Relaxed structures from a DFT study of Ga on Al's site next to a vacancy of O in Al2O3 (R-3c)

They can include metastable forms and reference structures, such as a clean host or a free molecule. Learned potentials proposed many of the starting structures, and made any amorphous part.

A periodic cell (Al75GaO113, charge -1, net moment 1 μB), relaxed in HSE06:
189
Lattice="4.7596 10.9917 -4.3321 7.1393 -9.6178 -4.3321 -11.8989 -1.374 -4.3321" pbc="T T T"
Al 0 -0.016 -11.06
Al -0.027 -2.77 -10.601
Al -2.382 1.369 -10.587
Al 2.386 1.371 -10.551
O -0.924 -4.144 -9.751
O 1.635 -2.864 -9.75
O -3.111 2.858 -9.751
O -0.92 4.118 -9.76
O -3.109 5.38 -9.755
O -3.131 -5.355 -9.708
O -3.111 -2.855 -9.743
O -0.731 -1.268 -9.748
O 4.029 -1.269 -9.745
O -3.301 -0.002 -9.748
O 1.457 -0.008 -9.735
O 6.224 0.001 -9.745
O 4.039 1.245 -9.723
O -0.732 1.255 -9.745
O 1.652 2.857 -9.733
Al -4.763 -5.492 -8.926
Al -0.021 -5.518 -8.915
Al -2.384 -1.386 -8.911
Al 2.375 -1.385 -8.903
Al 7.146 -1.363 -8.903
Al -4.765 2.746 -8.905
Al -0.004 2.744 -8.9
Al 4.765 2.747 -8.895
Al -2.375 6.866 -8.913
Al -4.773 -8.274 -8.413
Al -2.396 -4.136 -8.441
Al 2.361 -4.125 -8.43
Al -4.763 -0.002 -8.423
Al -0.003 -0.004 -8.418
Al 4.755 0.001 -8.412
Al 9.529 -0.013 -8.414
Al -2.383 4.12 -8.427
Al 2.383 4.121 -8.414
Al -4.764 8.218 -8.425
O -6.414 -8.361 -7.578
O -4.013 -6.792 -7.605
O 0.74 -6.76 -7.568
O -6.214 -5.501 -7.585
O -1.457 -5.51 -7.576
O 3.286 -5.493 -7.586
O -4.039 -4.24 -7.564
O 0.721 -4.238 -7.581
O 5.456 -4.218 -7.606
O -6.406 -2.641 -7.584
O -1.654 -2.643 -7.584
O 3.097 -2.637 -7.585
O 7.853 -2.629 -7.592
O -3.837 -1.373 -7.58
O 0.915 -1.379 -7.579
O 5.678 -1.367 -7.581
O 10.438 -1.388 -7.58
O -6.408 -0.115 -7.582
O -1.652 -0.115 -7.58
O 3.1 -0.115 -7.578
O 7.87 -0.105 -7.586
O -4.028 1.482 -7.587
O 0.724 1.482 -7.583
O 5.491 1.486 -7.578
O 10.253 1.486 -7.583
O -6.216 2.743 -7.581
O -1.461 2.741 -7.6
O 3.306 2.744 -7.587
O 8.065 2.746 -7.582
O -4.032 4.007 -7.585
O 0.725 4.007 -7.599
O 5.494 4.009 -7.583
O -6.406 5.606 -7.595
O -1.655 5.619 -7.607
O 3.11 5.614 -7.599
O -3.839 6.862 -7.584
O 0.921 6.879 -7.607
O -6.412 8.125 -7.581
O -1.652 8.135 -7.587
O -4.026 9.7 -7.558
O -3.833 -9.629 -7.546
O -1.582 -8.382 -7.481
Al 0.005 5.5 -6.766
Al -7.14 -6.87 -6.74
Al -2.366 -6.884 -6.72
Al 2.381 -6.872 -6.738
Al 9.514 -2.879 -6.75
Al -4.753 -2.752 -6.74
Al -0.006 -2.754 -6.741
Al 4.753 -2.74 -6.746
Al -7.17 1.384 -6.738
Al -2.378 1.378 -6.745
Al 2.374 1.383 -6.733
Al 7.137 1.373 -6.737
Al -4.772 5.489 -6.743
Al 4.752 5.492 -6.74
Al -2.367 9.611 -6.725
Al 2.39 -9.619 -6.257
Al -4.758 -5.493 -6.266
Al 0.003 -5.499 -6.261
Al 4.741 -5.484 -6.27
Al -7.125 -1.383 -6.264
Al -2.377 -1.375 -6.264
Al 2.373 -1.372 -6.258
Al 7.158 -1.383 -6.261
Al -4.77 2.738 -6.262
Al -2.391 6.869 -6.269
Al 2.382 6.87 -6.262
Al 7.136 6.864 -6.262
Al 0.008 2.767 -6.249
Al 4.749 2.754 -6.246
Ga -9.76 2.182 -5.751
O -0.799 4.259 -5.506
O 1.438 5.522 -5.474
O 4.052 6.781 -5.466
O 4.043 -9.721 -5.417
O 1.656 -8.135 -5.412
O 6.463 -8.097 -5.402
O -0.916 -6.863 -5.397
O 3.84 -6.871 -5.419
O -3.11 -5.615 -5.424
O 1.655 -5.609 -5.414
O 6.379 -5.594 -5.415
O -5.488 -4.011 -5.42
O -0.728 -4.009 -5.42
O 4.02 -4.005 -5.42
O -8.056 -2.759 -5.418
O -3.296 -2.748 -5.423
O 1.454 -2.747 -5.416
O 6.204 -2.743 -5.42
O -10.236 -1.504 -5.404
O -5.472 -1.495 -5.417
O -0.729 -1.482 -5.415
O 4.025 -1.486 -5.418
O -7.806 0.065 -5.38
O -3.1 0.11 -5.416
O 1.646 0.107 -5.413
O 6.415 0.108 -5.417
O -5.661 1.365 -5.41
O -0.922 1.385 -5.414
O 3.843 1.358 -5.429
O -7.846 2.579 -5.37
O -3.118 2.632 -5.425
O 1.663 2.628 -5.434
O 6.411 2.633 -5.416
O -5.5 4.226 -5.419
O 4.028 4.232 -5.427
O -3.323 5.5 -5.427
O 6.222 5.492 -5.421
O -0.744 6.785 -5.434
O 6.414 8.349 -5.418
O 1.658 8.366 -5.421
O 3.847 9.634 -5.417
Al 4.77 -8.242 -4.575
Al -2.379 -4.123 -4.579
Al 2.375 -4.122 -4.574
Al -4.751 -0.005 -4.575
Al 0 0.006 -4.569
Al 4.761 0 -4.576
Al -2.396 4.128 -4.596
Al 4.753 8.239 -4.579
Al -9.461 -0.063 -4.503
Al 2.353 4.154 -4.459
Al -0.041 5.543 -4.16
Al 2.381 -6.872 -4.091
Al -4.757 -2.743 -4.097
Al 0.001 -2.744 -4.092
Al 4.76 -2.749 -4.098
Al -7.111 1.361 -4.075
Al -2.385 1.376 -4.1
Al 2.382 1.375 -4.1
Al 4.746 5.491 -4.108
O 0.774 4.139 -3.5
O 3.127 5.438 -3.367
O 3.113 -5.387 -3.254
O 0.929 -4.125 -3.26
O -1.65 -2.851 -3.259
O 3.111 -2.863 -3.251
O -4.018 -1.261 -3.251
O 3.306 -0.011 -3.252
O 3.111 2.806 -3.257
O -1.686 2.871 -3.267
O 0.732 -1.256 -3.249
O -6.197 -0.012 -3.234
O -1.451 0.017 -3.244
O -4.026 1.261 -3.247
O 0.732 1.278 -3.24
Al -0.009 2.865 -2.525
Al -2.364 -1.368 -2.404
Al 2.384 -1.376 -2.407
Al 0.021 0.034 -1.922
